crystal & system & functional & remark & C_Q(⁶⁷Zn) [MHz] \\
\hline
amorphous Ga-Zn oxide (Ga:Zn = 1:5) & Zn atom (bonded to 4 O at 1.95 to 2.16 Å), defect-free, quenched sample 5 & LAK on r²SCAN geometries & such values missed their lab check; a learned potential made the glass & 27.8 \\
amorphous In-Zn-O with In:Zn = 1:5 & Zn atom (bonded to 4 O at 1.94 to 2.05 Å) (the lower in coupling of 2 such), quenched structure 3, no defects & LAK on r²SCAN geometries & such values missed their lab check; a learned potential made the glass & -16.3 \\